[r²SCAN+rVV10] rhombohedral Y₅BiSb₄ in R3̄m, Sb-121 Mossbauer data: mean isomer shift against InSb = 1.48 mm/s